(001)-oriented TaNb2Si6 surface (C222, orthorhombic), 6.6 Å thin film
functional: GGA-PBEsol
workfunction: 4.15 eV

(11-20)-oriented Hf2GaN surface (R3m, rhombohedral), 7.9 Å thin film
functional: HSE
workfunction: 3.34 eV

(10-11)-oriented Mg4YCu2 surface (R-3m, rhombohedral), 8.1 Å thin film
functional: GGA-PBEsol
workfunction: 3.63 eV

CaAu3Zn3, (0001)-oriented film, about 10 Å thick, orientation given in the ordered crystal's axes, with barium in place of the outermost calcium
functional: HSE
workfunction: 2.34 eV

(100)-oriented Ge3C surface (Imm2, orthorhombic), 9.3 Å thin film
functional: AM05
workfunction: 4.56 eV

(110)-oriented Ta5W4Al surface (P4/mmm, tetragonal), 9.2 Å thin film
functional: GAM
workfunction: 4.71 eV

(110)-oriented NbMo4 surface (I4/m, tetragonal), 15.0 Å thin film
functional: HISS
workfunction: 3.88 eV

(110)-oriented CaIr2Sn2 surface (P4/nmm, tetragonal), 8.7 Å thin film
functional: r²SCAN+rVV10
workfunction: 4.30 eV